DFT results

We ran r2SCAN+rVV10 with HSE06 band edges on a PbSb$_{2}$O$_{6}$(10$\bar{1}$1)/InGaN$_{2}$(110) [wurtzite (10-10)] junction and found that its valence offset (film less substrate) is -1.00 eV and its conduction offset (film less substrate) is 0.62 eV.

When an InGaSb$_{2}$(100) [zincblende (110)]/InGaO$_{3}$(10$\bar{1}$2) junction is calculated with r2SCAN+rVV10 with HSE06 band edges, the valence offset (film less substrate) is 3.49 eV and the conduction offset (film less substrate) is 0.31 eV.

We ran r2SCAN+rVV10 with HSE06 band edges on Fm-3m CdO(100) on C2/c PrNbO4(110) (remark: 4f levels left out) and found that its valence offset (film less substrate) is 0.76 eV and its conduction offset (film less substrate) is -3.60 eV.

When Pnma YF3(010) on Fd-3m La2Zr2O7(110) is calculated with r2SCAN+rVV10 with HSE06 band edges, the valence offset (film less substrate) is -3.22 eV and the conduction offset (film less substrate) is 1.55 eV.